Computed values

According to RPBE on r2SCAN geometries, one impact of a neutral 35 eV Ar atom on rearranged form of amorphous Al2O3 with F (incident along the normal, aimed at a point 0.1 Å from the highest Al atom, on a line that passes 0.84 Å from F 1.3 Å above the top and 0.10 Å from Al at the top, slab at 0 K, at the moment of the greatest force on the projectile) (remark: not checked against measurements; one trajectory, not a mean; a learned potential made the glass) has a potential energy U, with U = 0 for the slab at rest and the projectile infinitely far away of 9.19 eV.

At the transition-state theory on RPBE with r2SCAN+rVV10's prefactor level, a single Zr adatom on the Mo(211) surface (remark: the same calculation in r2SCAN+rVV10 missed its lab check on barriers) shows a hop frequency per pathway in the second easiest direction at 25 °C of 8e-27 s⁻¹, a hop frequency per pathway in the second easiest direction at 100 °C of 5e-19 s⁻¹, a hop frequency per pathway in the second easiest direction at 250 °C of 3.9e-10 s⁻¹ and a hop frequency per pathway in the second easiest direction at 400 °C of 3.3e-05 s⁻¹.